Simulation summary

At the PBEsol ΔSCF on HSE06 geometries level, an added N atom (bonded to 1 Si at 1.69 Å, 1 Ga at 1.90 Å and 1 In at 2.09 Å; 0.9 Å into the amorphous InGaZnO4 from the interface) at an O vacancy with added N (charge -1; 0.9 Å into the amorphous InGaZnO4 from the interface) in a stack of a-SiO₂/a-InGaZnO₄ stack (remark: atoms' shifts narrowly missed their lab check; one small model of the interface) shows a N 1s photoelectron binding energy E_b (from the a-InGaZnO₄ valence-band top, scale anchored to one experimental line) of 394.33 eV.
At the r2SCAN level, an H atom (of a hydroxyl; nearest O at 0.982 and 1.90 Å; its O has Ga at 1.90 Å (which has 4 O), In at 2.32 Å (6 O)) at interstitial H (charge -1; as a hydroxyl; nearest metals Ga at 2.4 Å, Zn at 2.6 Å, In at 2.8 Å, Ga at 3.1 Å and Zn at 3.3 Å) in InGaZnO₄ in the amorphous state (remark: such values missed their lab check, which had only other elements; a learned potential made the glass; metals trap two of the electrons, and in HSE06 such forms are almost never as stable as charge +1; includes a lasting rearrangement of the glass) shows a quadrupolar coupling C_Q(²H) of 0.242 MHz and an asymmetry η_Q of the quadrupole coupling tensor of 0.10.
At the r2SCAN level, the Sn_Hf-N_O associate in m-hafnium oxide (charge +4, at a 3-fold site of O, C1 symmetry, local vibrational mode: the 2nd highest of 2, an asymmetric O-N-O stretch) (remark: its lab check passed, but had no case like this) shows a mode frequency (harmonic) of 909 1/cm, a harmonic frequency ω with nitrogen-15 substituted for the defect's nitrogen-14 atom of 891 1/cm and a harmonic vibrational frequency with ¹⁸O substituted for ¹⁶O at an O site 1.38 Å from the defect N atom of 895 1/cm.
At the optB88-vdW//rev-vdW-DF2 level, the decomposition of Mo(CO)₆(g) into Mo(s) and 6 CO(g) (remark: this method missed its lab check, putting depositions too far uphill) shows a ΔE_rxn (electronic) of 5.06 eV, a ΔG_rxn (200 °C, each gas at 1 bar) of 1.31 eV, a ΔG_rxn (300 °C, each gas at 1 bar) of 0.59 eV and a ΔG_rxn (400 °C, each gas at 1 bar) of -0.11 eV.
At the r2SCAN level, the N-decorated Σ3(111)/[1-10] coherent twin GB in fcc-Cu (GB solute coverage = 1.51 atoms nm⁻²) (remark: this method missed its lab check) shows a solute segregation energy from its most stable site in bulk Cu to the most favourable segregation site (negative for exothermic segregation) of -0.09 eV.
According to r2SCAN, an interstitial O2 molecule in amorphous In-Ga oxide (In:Ga = 2:1) (charge 0, as a triplet O2 molecule, with O bonded to In at 2.46 Å, and O bonded to no metal) (remark: a learned potential made the glass) has a d(O–O) of 1.216 Å, a highest harmonic vibrational frequency of the defect atoms (host fixed) of 1496 1/cm and an average partial charge of that oxygen from Bader analysis of -0.11 e.
At the PBE0-D3(BJ)/SMD//B3LYP-D4 level, the aqueous-phase reaction Ge(SiH₃)₂(OH)-GeH₃ + H2O (Ge–Ge cleavage, SiGe cluster model) (direct reaction in pure water with no adduct, 3 more waters included explicitly, alternative to the lowest route found) (remark: this method missed its lab check; the vibrations don't confirm a saddle; ωB97M-V's barriers for Ge and SiGe are far above those from measured etch rates) shows an activation free energy at 25 °C (largest rise from the reactants or any earlier minimum) of 143.9 kJ mol⁻¹.
At the scalar-relativistic PBE0 level, an isolated pair of neutral Fe atoms (lowest electronic state found, head-on collision, by centre-of-mass energy) (remark: not checked against measurements) shows a distance of closest approach r_0 at E = 1 eV of 1.743 Å, a distance of closest approach r_0 at E = 3 eV of 1.582 Å, a distance of closest approach r_0 at E = 10 eV of 1.320 Å, a distance of closest approach r_0 at E = 30 eV of 1.113 Å, a distance of closest approach r_0 at E = 100 eV of 0.899 Å and a distance of closest approach r_0 at E = 300 eV of 0.701 Å.
At the PBEsol level, the anatase polymorph of TiO₂ with 1 N and 1 F incorporated substitutionally at O sites for every 16 formula units (Pmm2 symmetry, lowest in energy of the configurations tested, relaxed at zero stress, axes as in ideal anatase (a ≤ b)) (remark: not checked against measurements; includes local shifts around the defects) shows a mean Ti polar displacement ⟨u_a⟩ of 0.000 Å, an average b-axis polar displacement of titanium atoms of 0.000 Å, a mean polar off-centring of titanium along the c axis of 0.010 Å and a P_ionic from formal oxidation states of 1.9 μC/cm2.
According to PBE0-D3(BJ), the gas-phase reaction MoCl(OiPr)4 → Mo(OiPr)4 + Cl has a length of the Mo-Cl bond to the dissociating ligand before dissociation of 2.397 Å, a total Wiberg-Mayer bond order to the leaving ligand of 0.62, a relaxed force constant of the dissociating bond of 144 N/m, a QTAIM charge of the leaving ligand in the reactant of -0.63 e and a vertical bond dissociation energy, electronic energy only of 400 kJ mol⁻¹.
According to rev-vdW-DF2, the surface reaction cyclo[CH₂CH₂CH₂CHCH]* → cyclo[CH₂CH₂CHCHCH]* + H* over the Si-terminated (110) plane of Mo₃Si (remark: not checked against measurements) has an energy of reaction with all species adsorbed separately of 0.28 eV.
According to r2SCAN, an O atom (bonded to 3 In; 2.86 Å from the defect) at interstitial H (charge -1; as a hydroxyl; nearest metals In at 2.6 Å, In at 2.7 Å, In at 2.8 Å, In at 2.8 Å and In at 3.1 Å) in In₂O₃ in the amorphous state (remark: not checked against measurements; a learned potential made the glass; it may ionize in a larger cell; metals trap two of the electrons, and in HSE06 such forms are almost never as stable as charge +1; includes a lasting rearrangement of the glass; without the cell's charged background, about 0.2 eV higher per unit of positive charge; with the core hole its sign may differ) has an O 1s binding energy shift in the initial-state approximation, relative to the O mean in the pristine film of -0.11 eV and an O 1s binding energy shift in the initial-state approximation, relative to the same atom without the defect of 0.08 eV.
According to HSE06, S on Si's site next to interstitial Cl in diamond cubic Si (space group Fd-3m) (charge 0, spin 1/2, about Cs symmetry, nucleus: S with 2 Si at 2.18 Å, part of the defect, 3.28 Å from the atom with the most spin) has a spin density integrated over the atom's Voronoi cell of 0.021 electrons, a local s-channel spin population (PAW-sphere projection) of 0.004 electrons, an atomic p spin population ρ_p (PAW sphere) of 0.005 electrons and an integrated d spin density inside the atomic PAW sphere of 0.001 electrons.
According to rev-vdW-DF2, HN(CH₃)₂(ads) on hex. MoSi₂(10-11) (Si-term.) (remark: this method missed its lab check) has an adsorption energy, with more negative values meaning stronger binding of -1.27 eV and an E_f [CH₄(g)/NH₃(g)/H₂(g) reference] of 0.62 eV.
According to LDA, w-Al₀.₇₅Sc₀.₂₅N with 6.25% O on the anion sublattice and 2.08% compensating vacancies on the cation sublattice ((0001) film, in-plane biaxial strain 0%, a single quasi-random Al₃₅Sc₁₂N₄₅O₃ configuration) (remark: not checked against measurements) has a longitudinal acoustic velocity along c (open circuit) of 9.09 km/s.
According to r²SCAN on r²SCAN+rVV10 geometries, a C atom (in C3H7Cl2Si; bonded to 2 H, C and Si) of reacted Si(nPr)Cl3 (split into C3H7Cl2Si (on Ti) and Cl (on Ti)) on clean TiN(100) slab (adsorbate coverage of 0.86 per nm²) (remark: other products may be lower) has a net Bader charge of the carbon atom in the ground state of -0.59 e.
According to r²SCAN+rVV10, a shorted capacitor of tetragonal (P4mm) PbZr0.5Ti0.5O3 (001) between RuO2-ended SrRuO3(001) electrodes (17 cation planes thick, ending in PbO, ordered alloy, cubic perovskite SrRuO3 strained to fit the film, abrupt single-domain model) (remark: not checked against measurements) has a polarisation along the film normal at mid-thickness as a proportion of its bulk value of 90 %.
At the ωB97M-V/C-PCM//B3LYP-D4 level, the aqueous reaction CH3C(O)OOH + H13FSi9 (SMILES F[Si]12[SiH2][SiH]3[SiH2][SiH]([SiH2][SiH]1[SiH2]3)[SiH2]2) → CH3COOH + H13FOSi9 (SMILES F[Si]12O[SiH2][SiH]3[SiH2][SiH]([SiH2][SiH]1[SiH2]3)[SiH2]2) (solutes in molecular (undissociated) form, 1 M in pure water, implicit solvation only) (remark: checked against only a few measurements) shows a Gibbs free energy of reaction at 25 °C of -511.4 kJ mol⁻¹.
According to r²SCAN-D4//ωB97X-D3(BJ), the gas-phase dissociative electron attachment e⁻ + IrCp(thf) → Ir(thf) + Cp⁻ (thf: tetrahydrofuran) (remark: not checked against measurements; includes a large, rough spin-orbit shift; a ground state's spin is unsure) has a thermochemical threshold at 0 K of 1.84 eV.
At the RPBE level, interfacial Nb at coincident Mo(001)/TiN(001) (areal solute density 1/0.79 nm⁻², commensurate 8:9 surface cells, θ = 45°, ε(TiN) = -0.7%, -0.7%) (remark: not checked against measurements; an idealized interface, with no sites tried inside the TiN) shows an energy change on moving the solute from a substitutional site in bulk Mo to the most stable segregation site of -0.52 eV.
According to PBE0-D3(BJ), gaseous AlCl3(CO) has a permanent electric dipole moment of 2.98 D, an E(HOMO) of -9.03 eV, a calculated H-L gap of 6.22 eV, an E_ZPVE of 32.3 kJ mol⁻¹, a S° at T = 298 K of 376 J/(mol K) and a harmonic IR peak position of the most intense band of 590 1/cm.
At the r²SCAN with semicore states level, an O atom (bonded to 2 In and 1 Ga at 1.88 to 2.12 Å) in amorphous In-Ga oxide (In:Ga = 1:1) (defect-free, quenched sample 1) (remark: such values missed their lab check; a learned potential made the glass) shows a ¹⁷O NMR quadrupolar coupling parameter C_Q of 5.91 MHz.
At the r²SCAN+rVV10 level, a substrate-free Hf₀.₅Zr₀.₅O₂ film 6 cation layers thick, cut parallel to the (001) plane of the tetragonal P42/nmc crystal (indexed on a 3.6 × 3.6 × 5.2 Å cell, Hf and Zr in alternate planes, at +3% biaxial strain, bare, held to its symmetry) (remark: not checked against measurements) shows a parent-crystal energy at the film's strain, referenced to the bulk monoclinic P21/c phase at zero strain of 202.8 meV per cation.
According to r2SCAN, the point defect P_Al in B3 aluminum arsenide (defect charge of +2) has a shortest P–As distance around P (×4) of 2.38 Å and a P–As bond-stretching force constant (4 nearest As neighbours) of 4.6 eV/Å².
According to ωB97M(2)//PBE0-D3(BJ), gaseous [MnI2]2 (remark: a ground state's spin is unsure) has an energy of the undecet relative to the singlet of 8.6 kJ/mol.
At the r²SCAN+rVV10 level, the removal of one surface atom as PCl3(g) on initially bare InP(110), after adsorbing 6.1 HCl per nm² (1.47 nm² cell) (remark: not checked against measurements; a rebuilt layer, which a real surface needn't reach; an upper bound) shows a minimum removal energy over the sites sampled, any ligands coming from the surface of 4.80 eV.
At the HSE06 level, MnP-type platinum silicide (crystal structure from r2SCAN, cell edges b, a, c in order of increasing length) (remark: the lattice has imaginary phonons at 295 K in one or more functionals) shows a ρ₀λ product along a (constant mean free path approximation) of 15.3 ×10⁻¹⁶ Ω m², a product of bulk resistivity and electron mean free path for current along b, with constant mean free path of 16.8 ×10⁻¹⁶ Ω m², a ρλ along the c axis at constant λ of 18.9 ×10⁻¹⁶ Ω m² and a ρλ product (constant mean free path, from the direction-averaged conductivity) of 16.9 ×10⁻¹⁶ Ω m².
At the HSE06 on r²SCAN+rVV10 geometries level, ZrO₂ (polar orthorhombic Pca2₁) doped with Lu on 6.25% of the cation sublattice and charge-balanced by vacancies on 1.56% of O sites ((111) film, in-plane biaxial strain -2%, a single quasi-random Zr₃₀Lu₂O₆₃ configuration) (remark: not checked against measurements) shows a calculated energy gap (counting any defect levels) of 4.81 eV.
At the LDA on r²SCAN+rVV10 geometries level, the Si-for-Al and C-for-N co-substitution pair at the (21-30) 180° domain wall of wurtzite-structure AlN (IDB* domain wall, kink-to-kink distance 2½ cells, step carried by the kinks already present, charge 0, two-site defect at (0.333, 0.667, 0) and (0.333, 0.667, -0.5) of the nonpolar parent unit cell, planar defect density of 1 per 82 Å² of wall) (remark: not checked against measurements) shows a defect binding energy at the domain wall, where positive values favor binding of 0.103 eV and a magnitude of ΔE between the domains on either side of the wall of 0.718 eV.
At the r²SCAN+rVV10//rev-vdW-DF2 level, AlH(CH₃)₂* + RhCl(CO)₂* -> AlH(CH₃)₂Cl* + Rh(CO)₂* on Al/Rh-terminated RhAl (110) (remark: this method puts whole depositions too far uphill; a bond is so stretched that an adsorbate may be little more than its pieces) shows an energy of reaction with all species adsorbed separately of -0.85 eV.
According to transition-state theory on r²SCAN+rVV10, the reaction Mo(MeCp)(CO)2(NO) → O* + C8H7MoNO2* (Mo(MeCp)(CO)2(NO) = dicarbonyl(methylcyclopentadienyl)(nitrosyl)molybdenum) at a full inhibitor layer of acetic acid (bound by AcOH → C2H3O2* + ½ H2; 7.4 per nm²), less one molecule per cell, on bare W(110) surface (supercell area 1.48 nm², p_gas = 10 Pa) (remark: not checked against measurements; a product has no bond to the surface, and might desorb; its electronic state is in doubt; with estimated vibrations) has a lg(r_net / s⁻¹) per site, competing pathways excluded, T = 150 °C of -18.3, a lg(r_net / s⁻¹) per site, competing pathways excluded, T = 250 °C of -15.8 and a lg(r_net / s⁻¹) per site, competing pathways excluded, T = 350 °C of -14.1.
At the r2SCAN level, a Zn atom (bonded to 4 O; 3.77 Å from the defect) at interstitial H (charge +1; as a hydroxyl; nearest metals Zn at 2.4 Å, Zn at 2.6 Å, Zn at 2.9 Å, In at 2.9 Å and In at 3.4 Å) in amorphous In-Ga-Zn oxide (In:Ga:Zn = 1:1:2) (remark: not checked against measurements; a learned potential made the glass; without the cell's charged background, about 0.2 eV higher per unit of positive charge; with the core hole its sign may differ) shows a Zn 1s binding energy shift in the initial-state approximation, relative to the Zn mean in the pristine film of -0.32 eV and a Zn 1s binding energy shift in the initial-state approximation, relative to the same atom without the defect of 0.08 eV.